Calculated properties

Crystal  Space group  Case  Theory  Remark  Result
LaTiNbO6  C2  F substituting for O (site 2 of 6), 1 in 24  AM05  -  net spin magnetisation per cell 1 Bohr magnetons; largest atomic spin magnetic moment 0.469 Bohr magnetons
ZrPd6Au2 intermetallic  C2/m  (100) surface plane, 12.6 Å thick  PBEsol  -  E_vac − EF 4.93 eV
nickel bismuth oxide NiBi2O6  P42/mnm  (001) surface plane, 9.8 Å thick  PBEsol  -  surface energy σ 1.04 J/m2
PtNi4Cu4 intermetallic  I4/mmm  (110) surface plane, 10.7 Å thick  LDA  doubtful: it includes the strain energy of another functional's geometry  surface energy σ 2.76 J/m2
ZrSn2S6  P-31m  As substituting for S, 1 in 18  r²SCAN+D3(BJ)  -  net spin magnetisation per cell 1 Bohr magnetons; largest atomic spin magnetic moment 0.461 Bohr magnetons
hafnium nickel phosphide Hf2NiP  P-1  As_P, 1 out of 8  HSE06  doubtful: it includes the strain energy of another functional's geometry  substitution energy 0.70 eV
LaNi4Zn2  I4/mmm  neutral Ni-on-Zn antisite, 28-atom cell  HISS  -  density of electronic states g(E) within roughly 0.4 eV on either side of the Fermi level 0.364 states/eV per atom
Ni2CuAl intermetallic  I-4m2  (100) surface plane, 5.3 Å thick  r2SCAN  -  density of electronic states g(E) within roughly 0.2 eV on either side of the Fermi level 0.736 states/eV per atom
Nb4NiAs  P4/mcc  neutral As-on-Ni antisite, 24-atom cell, from the pure elements  r2SCAN  -  defect formation energy -1.26 eV
tetragonal PbTiO3  -  Rh_Pb, 1 out of 8  LDA  -  net spin magnetisation per cell 1.002 Bohr magnetons; largest atomic spin magnetic moment 0.684 Bohr magnetons
Sn4GeTe5(11-20) surface  R-3m  4.4 Å thick  HISS  doubtful: it includes the strain energy of another functional's geometry  surface energy σ 0.14 J/m2
CoAuSn2 intermetallic  P-3m1  Cu_Au, 11.1% Cu-doped  r2SCAN  -  density of electronic states g(E) within roughly 0.4 eV on either side of the Fermi level 0.561 states/eV per atom
indium iron cobalt nitride In2FeCo9N3  P-3m1  -  PBEsol  -  density of electronic states g(E) within roughly 0.4 eV on either side of the Fermi level 0.803 states/eV per atom; spin polarisation near the Fermi level -42.98 %; largest atomic spin magnetic moment 3.067 Bohr magnetons; E_mix (ref. FeCo3N and InCo3N, both Pm-3m) -1.031 meV per atom
ZrReS4  -  Bi substituting for Re in a sheet, 1 in 6  r2SCAN  -  density of electronic states g(E) within roughly 0.4 eV on either side of the Fermi level 0.331 states/eV per atom
lead cadmium selenide PbCd5Se6  R3  Sb_Se (site 2 of 4), 1 out of 24  PBEsol+D3(BJ)  doubtful: it includes the strain energy of another functional's geometry  substitution energy 1.77 eV
Ga7P2AsSb4  R3m  neutral V_P (site 2 of 2), 42-site supercell, all Δμ = 0 relative to the elemental phases  PET-MAD-S 1.6 (machine-learned potential)  -  defect formation energy 2.59 eV
Ca4PdPt3In2 intermetallic  P1  -  PBEsol  -  ΔHf -0.83 eV atom⁻¹
cobalt gallium germanide CoGaGe  P4/nmm  Cu_Co, 1 out of 8  MACE-MPA-0 (machine-learned potential)  -  substitution energy 0.84 eV
NaIn2I3  Immm  -  PBEsol  -  polycrystalline shear wave velocity 1.167 km s⁻¹; Debye temperature derived from elastic moduli 116.7 K
Mg5YPt intermetallic  Cmcm  Cu_Mg (10-fold site), 1 out of 30  PBEsol  -  density of electronic states g(E) within roughly 0.4 eV on either side of the Fermi level 0.478 states/eV per atom
Ba7Al13 intermetallic  P-3m1  -  optPBE-vdW  -  density of electronic states g(E) within roughly 0.4 eV on either side of the Fermi level 0.474 states/eV per atom
TiNi2Ga  P4/mmm  -  HSE12s  -  density of electronic states g(E) within roughly 0.4 eV on either side of the Fermi level 0.469 states/eV per atom
Ba3Sn2O7  I4/mmm  Nb substituting for Sn, 1 in 4  PBEsol  doubtful  net spin magnetisation per cell 0.375 Bohr magnetons; largest atomic spin magnetic moment 0.185 Bohr magnetons
magnesium bismuth oxide MgBi4O8  P1  Sn_Bi (site 3 of 4), 1 out of 8  PET-MAD-S 1.6 (machine-learned potential)  -  substitution energy -1.97 eV